The 121Sb Mössbauer spectrum of O24Sb3V7 [P1] was studied in r2SCAN, where its mean isomer shift against InSb equals 9.05 mm/s. Within r2SCAN, C3Cr2Sc2 [C2/m] is found to have a field gradient Vzz (Sc) of 2.17 ×10²¹ V/m², a field gradient's asymmetry (Sc) of 0.25, a quadrupole coupling size (Sc) of 11.6 MHz, a highest NQR line (Sc) of 2.46 MHz, a field gradient Vzz (Cr) of -7.03 ×10²¹ V/m² and a field gradient's asymmetry (Cr) of 0.21. Within r²SCAN+rVV10, the 155Gd Mössbauer spectrum of rocksalt GdSb is found to have an isomer shift against a source in SmPd3 (Gd) of 0.56 mm/s, a quadrupole coupling (Gd) of -0.09 mm/s, a field gradient Vzz (Gd) of -0.195 ×10²¹ V/m² and a field gradient's asymmetry (Gd) of 0.00. Within r2SCAN, CsAlF4·2H2O [C2/c] is found to have a gap slope with pressure of 126 meV/GPa, a theoretical gap slope with log volume of -3.96 eV, a theoretical least direct gap slope with log volume of -4.44 eV and a hydrostatic bulk modulus of 31.3 GPa. Within r2SCAN, C2GeNb4S [P-6m2] is found to have a states at the Fermi level of 0.44 per eV per atom. Within r2SCAN, ordered Hf2Sn0.5Si0.5C [P-6m2] is found to have a mean Bader basin volume (Hf) of 13.3 Å³, a mean Bader basin volume (Sn) of 27.1 Å³, a mean Bader basin volume (Si) of 22.6 Å³ and a mean Bader basin volume (C) of 14.0 Å³. AsCsCuRb [Ama2] was studied in r²SCAN+rVV10, where its quadrupole coupling size (Rb) equals 10.2 MHz, its highest NQR line (Rb) equals 5.15 MHz, its field gradient Vzz (Cu) equals -9.36 ×10²¹ V/m², its field gradient's asymmetry (Cu) equals 0.10, its quadrupole coupling size (Cu) equals 49.8 MHz and its highest NQR line (Cu) equals 24.9 MHz. Sr2BiInS5 [Cmc21] was studied in r²SCAN + SOC, where its valence spin splitting equals 4 meV, its conduction spin splitting equals 61 meV and its conduction spin splitting coefficient α equals 0.43 eV Å.